formula	symmetry	functional	calculated Eg [eV]
Al2B2N3As	#156	r2SCAN+rVV10	0.00